When Tb2Te3 [Fddd] is calculated with r²SCAN+rVV10, the terbium 5d occupation number per atom is 1.9, the tellurium 5s occupation number per atom is 1.7, the VBM-referenced center of mass of the occupied Te 5s partial DOS is -10.48 eV, the tellurium 5p occupation number per atom is 4.6 and the VBM-referenced center of mass of the occupied Te 5p partial DOS is -2.04 eV.
When Sr3SiCl2 [Immm, orthorhombic] is calculated with r²SCAN+rVV10, the silicon 3p occupation number per atom is 4.5, the VBM-referenced center of mass of the occupied Si 3p partial DOS is -1.07 eV, the chlorine 3p occupation number per atom is 5.8 and the VBM-referenced center of mass of the occupied Cl 3p partial DOS is -6.51 eV.
We ran DFT (r2SCAN) on the Mg-Zr-Ga compound MgZr2Ga9 [P4/mmm, tetragonal] and found that its zirconium 4d occupation number per atom is 3.3, its mean energy of the filled zirconium 4d states measured from the Fermi level is -2.78 eV, its gallium 4s occupation number per atom is 1.1, its mean energy of the filled gallium 4s states measured from the Fermi level is -6.36 eV, its gallium 4p occupation number per atom is 2.1 and its mean energy of the filled gallium 4p states measured from the Fermi level is -4.06 eV.
When MnV(PO4)2F2 [P-1, triclinic] is calculated with r²SCAN+U, the oxygen 2p occupation number per atom is 5.0, the VBM-referenced center of mass of the occupied O 2p partial DOS is -2.99 eV, the fluorine 2p occupation number per atom is 5.5 and the VBM-referenced center of mass of the occupied F 2p partial DOS is -3.75 eV.
We ran DFT (r2SCAN) on the Sc-Ni-Sn compound Sc12Ni6Sn [Im-3, cubic] and found that its tin 5p occupation number per atom is 3.6 and its mean energy of the filled tin 5p states measured from the Fermi level is -2.47 eV.
When ZnGeO3 [C2/c, monoclinic] is calculated with DFT (r2SCAN), the zinc 3d occupation number per atom is 9.9, the VBM-referenced center of mass of the occupied Zn 3d partial DOS is -3.99 eV, the germanium 4s occupation number per atom is 0.5, the VBM-referenced center of mass of the occupied Ge 4s partial DOS is -7.71 eV, the germanium 4p occupation number per atom is 1.0 and the VBM-referenced center of mass of the occupied Ge 4p partial DOS is -4.56 eV.
When PuPd5Al2 [I4/mmm] is calculated with DFT (r2SCAN), the aluminum 3p occupation number per atom is 2.1 and the mean energy of the filled aluminum 3p states measured from the Fermi level is -4.19 eV.
When C7H5CuN5O3 [P-1, triclinic] is calculated with r²SCAN+rVV10, the nitrogen 2p occupation number per atom is 3.7, the VBM-referenced center of mass of the occupied N 2p partial DOS is -4.36 eV, the hydrogen 1s occupation number per atom is 0.5 and the VBM-referenced center of mass of the occupied H 1s partial DOS is -6.39 eV.
When scandium titanium tin carbide (ScTi3Sn2C2) [P3m1, trigonal] is calculated with DFT (r2SCAN), the scandium 3d occupation number per atom is 1.9, the mean energy of the filled scandium 3d states measured from the Fermi level is -2.37 eV, the titanium 3d occupation number per atom is 2.8, the mean energy of the filled titanium 3d states measured from the Fermi level is -2.47 eV, the tin 5s occupation number per atom is 1.5 and the mean energy of the filled tin 5s states measured from the Fermi level is -7.59 eV.
We ran r²SCAN+rVV10 on Y5Pd2Te2 [Cmce] and found that its tellurium 5p occupation number per atom is 4.5 and its mean energy of the filled tellurium 5p states measured from the Fermi level is -4.13 eV.
We ran DFT (r2SCAN) on MnNiPdPt [Pmmm] and found that its platinum 5d occupation number per atom is 9.1 and its mean energy of the filled platinum 5d states measured from the Fermi level is -3.34 eV.
We ran r²SCAN+U on indium molybdenum oxide (In3MoO7) [P21, monoclinic] and found that its oxygen 2p occupation number per atom is 4.9 and its VBM-referenced center of mass of the occupied O 2p partial DOS is -3.23 eV.
We ran DFT (r2SCAN) on zirconium cobalt phosphide (ZrCo3P2) [C2/m, monoclinic] and found that its zirconium 4d occupation number per atom is 3.2, its mean energy of the filled zirconium 4d states measured from the Fermi level is -3.33 eV, its cobalt 3d occupation number per atom is 7.9, its mean energy of the filled cobalt 3d states measured from the Fermi level is -2.28 eV, its phosphorus 3p occupation number per atom is 3.7 and its mean energy of the filled phosphorus 3p states measured from the Fermi level is -5.56 eV.
When yttrium ruthenium chloride (Y6RuCl10) [P-1, triclinic] is calculated with r²SCAN+rVV10, the yttrium 4d occupation number per atom is 1.7, the VBM-referenced center of mass of the occupied Y 4d partial DOS is -3.38 eV, the ruthenium 4d occupation number per atom is 7.4, the VBM-referenced center of mass of the occupied Ru 4d partial DOS is -2.38 eV, the chlorine 3p occupation number per atom is 5.4 and the VBM-referenced center of mass of the occupied Cl 3p partial DOS is -5.91 eV.
We ran DFT (r2SCAN) on Ti2Nb2Co [I4/mmm] and found that its titanium 3d occupation number per atom is 2.9, its mean energy of the filled titanium 3d states measured from the Fermi level is -1.55 eV, its niobium 4d occupation number per atom is 4.4, its mean energy of the filled niobium 4d states measured from the Fermi level is -1.70 eV, its cobalt 3d occupation number per atom is 7.8 and its mean energy of the filled cobalt 3d states measured from the Fermi level is -2.26 eV.
We ran DFT (r2SCAN) on the La-Y-Zn-Ga compound LaYZnGa [F-43m, cubic] and found that its zinc 3d occupation number per atom is 9.9, its mean energy of the filled zinc 3d states measured from the Fermi level is -7.26 eV, its gallium 4s occupation number per atom is 1.2, its mean energy of the filled gallium 4s states measured from the Fermi level is -5.95 eV, its gallium 4p occupation number per atom is 2.4 and its mean energy of the filled gallium 4p states measured from the Fermi level is -1.46 eV.